BaSrSn2N4 (space group I-4) (1 + 1 superlattice) was studied in DFT-r2SCAN, where its harmonic mean of the directional hole effective masses equals 1.106 m_e.

zircon gadolinium orthovanadate was studied in optB88-vdW+U+SOC (remark: doubtful), where its harmonic mean of the directional hole effective masses equals 5.047 m_e.

CaC2-type barium dioxide was studied in DFT-r2SCAN, where its harmonic mean of the directional hole effective masses equals 2.867 m_e.

Within DFT-HSE06, CdSiAsP (space group I2₁2₁2₁) (1/1 SL) is found to have a harmonic mean of the directional hole effective masses of 0.251 m_e.

Cu₂AlGaTe₄ (space group I-4) (1/1 SL) was studied in DFT-PBEsol, where its harmonic mean of the directional hole effective masses equals 0.175 m_e.

CsKCAs₂ (space group C2/m) (2/2 SL) was studied in r2SCAN+D3(BJ) (remark: doubtful), where its harmonic mean of the directional hole effective masses equals 1.068 m_e.

Within GLLB-SC, alpha-cristobalite germanium(IV) oxide (space group P4₁2₁2) is found to have a harmonic mean of the directional hole effective masses of 3.207 m_e.

bismuth orthoniobate (BiNbO₄) (space group Cmc2₁) was studied in DFT-PBEsol, where its harmonic mean of the directional hole effective masses equals 1.442 m_e and its median of the energy distribution of optical transitions equals 5.486 eV.

In₂BrCl (space group Pmmm) (3/3 SL) was studied in HISS (remark: doubtful), where its harmonic mean of the directional hole effective masses equals 0.305 m_e.

Within DFT-r2SCAN, SnS2 (space group I-42d) is found to have a harmonic mean of the directional hole effective masses of 0.697 m_e.

alpha-cristobalite silicon(IV) oxide (space group P4₁2₁2) was studied in DFT-r2SCAN, where its harmonic mean of the directional hole effective masses equals 1.867 m_e.

Within r2SCAN-L, NaAgCdS2 (space group P3m1) (remark: doubtful) is found to have a harmonic mean of the directional hole effective masses of 0.344 m_e.

Within SOGGA, Ba₂Mg₂BiSbH₂ (space group P4mm) (1/1 SL) is found to have a harmonic mean of the directional hole effective masses of 0.286 m_e.

Within DFT-HSE06, BaMgBiH (space group P4/nmm) is found to have a harmonic mean of the directional hole effective masses of 0.274 m_e.

MgZnSn₂Sb₄ (space group I-4) (1/1 SL) was studied in DFT-r2SCAN, where its harmonic mean of the directional hole effective masses equals 0.091 m_e.

Within DFT (LDA), In₂SeSH₂ (space group P1) (1/1 SL) (remark: doubtful: it relaxed to a cell whose proportions differ from the given one's by over 8%) is found to have a harmonic mean of the directional hole effective masses of 1.019 m_e.

Within mBJ, Cd2ZnHgS4 (space group Pc) (2 + 2 superlattice) is found to have a harmonic mean of the directional hole effective masses of 0.494 m_e.

SrCaGe₂O₆ (space group Pmma) (2/2 SL) was studied in HLE17 (remark: doubtful), where its harmonic mean of the directional hole effective masses equals 1.125 m_e.

Within DFT-PBEsol, indium(II) sulfide (InS) (space group Pnnm) is found to have a harmonic mean of the directional hole effective masses of 0.326 m_e and a median of the energy distribution of optical transitions of 3.750 eV.

Within EV93, BeHgSiGeAs₄ (space group I-4) (3/3 SL) is found to have a harmonic mean of the directional hole effective masses of 0.159 m_e.

Within DFT-PBEsol, BaSrGaNbO6 (space group F-43m) (1 + 1 superlattice) (remark: doubtful) is found to have a harmonic mean of the directional hole effective masses of 1.214 m_e.

CaTlSeBr (space group R3m) was studied in MVS, where its harmonic mean of the directional hole effective masses equals 0.562 m_e.

Within DFT-r2SCAN, Cs₂Pb₂AsP (space group R3m) (2/2 SL) is found to have a harmonic mean of the directional hole effective masses of 0.465 m_e.

LiLuPdGe (space group F-43m) was studied in DFT-HSE06, where its harmonic mean of the directional hole effective masses equals 0.178 m_e.